r2SCAN run on KNaNi2F6 [Pmc21] finished: calculated density = 4.00 g/cm3, energy above the convex hull of competing phases = 23 meV per atom, cohesive energy Ec = 4.24 eV per atom
r²SCAN+D4 run on monoclinic C₄N₄Se [P2₁/m] finished: calculated density = 1.85 g/cm3, energy above the convex hull of competing phases = 555 meV per atom
r²SCAN+rVV10 run on cubic ordered Cs₀.₅Rb₀.₅PdCl₃ [Fm3̄m] finished: calculated density = 4.42 g/cm3, energy above the convex hull of competing phases = 1 meV per atom, cohesive energy Ec = 3.25 eV per atom, total DOS at the Fermi energy = 0.25 per eV per atom
r2SCAN run on hexagonal GeRuY [P6̄2m] finished: calculated density = 7.93 g/cm3, cohesive energy Ec = 5.51 eV per atom, total DOS at the Fermi energy = 0.303 per eV per atom
PBE run on cubic BeCN₂ [I4̄3m] finished: calculated density = 1.18 g/cm3, energy above the convex hull of competing phases = 10 meV per atom, cohesive energy Ec = 5.99 eV per atom
r2SCAN run on orthorhombic FeSe₂Tl [Pna2₁] finished: calculated density = 6.08 g/cm3, energy above the convex hull of competing phases = 59 meV per atom, cohesive energy Ec = 3.38 eV per atom
r²SCAN+rVV10 run on orthorhombic K₂CuF₄ (potassium tetrafluorocuprate(II)) [Cmce] finished: calculated density = 3.42 g/cm3, energy above the convex hull of competing phases = -4 meV per atom, cohesive energy Ec = 3.95 eV per atom; vs lab value: K2CuF4 (I4/mmm): density = 3.29 g/cm³
r2SCAN run on hexagonal CaGe₂Pd₃ [P6/mmm] finished: calculated density = 7.72 g/cm3, cohesive energy Ec = 4.35 eV per atom, total DOS at the Fermi energy = 0.43 per eV per atom
r²SCAN+rVV10 run on trigonal RbTe₂Y [P3̄m1] finished: calculated density = 4.79 g/cm3, energy above the convex hull of competing phases = 25 meV per atom, cohesive energy Ec = 4.18 eV per atom
r²SCAN+U run on rhombohedral FeO₂Tl [R32] finished: calculated density = 7.52 g/cm3
r²SCAN+rVV10 run on orthorhombic AgPt₂Rb₃ [Ibam] finished: calculated density = 5.85 g/cm3, cohesive energy Ec = 2.69 eV per atom
r²SCAN+rVV10 run on monoclinic Br₂FeY₂ [P2₁/m] finished: calculated density = 4.87 g/cm3, cohesive energy Ec = 4.41 eV per atom, total DOS at the Fermi energy = 0.397 per eV per atom
r2SCAN run on tetragonal Co₄Li₂O₅ [I4̄m2] finished: calculated density = 4.75 g/cm3, energy above the convex hull of competing phases = 172 meV per atom, cohesive energy Ec = 4.62 eV per atom
r2SCAN run on tetragonal BiTi₂ [I4/mmm], non-spin-polarized finished: calculated density = 8.26 g/cm3, cohesive energy Ec = 4.08 eV per atom, total DOS at the Fermi energy = 1.051 per eV per atom
r²SCAN+rVV10 run on half-Heusler yttrium palladium bismuthide [F4̄3m] finished: calculated density = 9.11 g/cm3, energy above the convex hull of competing phases = -143 meV per atom, cohesive energy Ec = 4.83 eV per atom
r2SCAN run on rhombohedral Cu₆NiS₇ [R3] finished: calculated density = 4.61 g/cm3, energy above the convex hull of competing phases = 17 meV per atom, cohesive energy Ec = 3.78 eV per atom, total DOS at the Fermi energy = 0.73 per eV per atom
PBE run on hexagonal AlVO₄ (aluminum vanadate) [P6₄22] finished: calculated density = 2.25 g/cm3, energy above the convex hull of competing phases = -56 meV per atom, cohesive energy Ec = 6.19 eV per atom
r2SCAN run on La3Ni8 [P-4m2] finished: calculated density = 8.12 g/cm3, cohesive energy Ec = 4.66 eV per atom, total DOS at the Fermi energy = 0.753 per eV per atom
r²SCAN+U run on monoclinic NaNiO₂ (sodium nickel oxide) [Cc] finished: calculated density = 4.79 g/cm3, energy above the convex hull of competing phases = 39 meV per atom; vs lab value: NaNiO2 (monoclinic low-temperature form, C2/m): density = 4.72 g/cm³
PBE run on Fe2P-type hafnium oxide finished: calculated density = 11.64 g/cm3, energy above the convex hull of competing phases = 176 meV per atom, cohesive energy Ec = 7.51 eV per atom; vs lab value: HfO2 (phase not stated): density = 10.2 g/cm³, cohesive energy = 7.815 eV per atom (heats of formation)
r²SCAN+U run on cubic Cs₂FeO₄Sc [F4̄3m] finished: calculated density = 4.21 g/cm3
r2SCAN run on cubic AlGeNi [F4̄3m] finished: calculated density = 6.02 g/cm3, energy above the convex hull of competing phases = 30 meV per atom, cohesive energy Ec = 4.46 eV per atom, total DOS at the Fermi energy = 0.33 per eV per atom
r²SCAN+rVV10 run on hexagonal NbSe₂Tl [P6̄m2] finished: calculated density = 7.67 g/cm3, cohesive energy Ec = 4.45 eV per atom, total DOS at the Fermi energy = 0.484 per eV per atom
r2SCAN run on cubic SbSe₃Y₃ [Pm3̄m] finished: calculated density = 5.11 g/cm3, cohesive energy Ec = 5.01 eV per atom